[DD-PBE0 on HSE06 geometries] m-zirconium(IV) oxide, Ge–O defect pair (Ge_Zr–O_i), charge +1, spin 1/2, about C1 symmetry, nucleus: Zr with 8 O at 2.05 to 2.84 Å, 2.84 Å from the atom with the most spin (remark: the isotropic part is numerically unsure by about 3 MHz; the isotropic part lacks core polarization): isotropic component of the ⁹¹Zr hyperfine tensor = 3.19 MHz
[HSE06] HfZrO4 (hafnium zirconate) [Pc, monoclinic], N–Ti defect pair (N_O–Ti_Hf), polar orthorhombic phase, Hf and Zr in alternate (001) planes, charge 0, spin 1/2, on the O site with 2 Hf and 1 Zr at a mean 2.11 Å, about C1 symmetry, nucleus: Zr with 6 O at 2.02 to 2.27 Å and 1 N at 2.29 Å, 2.29 Å from the atom with the most spin (remark: hardly checked against measurements for such a metal; this charge is never the stable one; the isotropic part is numerically unsure by about 3 MHz; the isotropic part lacks core polarization): isotropic component of the ⁹¹Zr hyperfine tensor = 7.95 MHz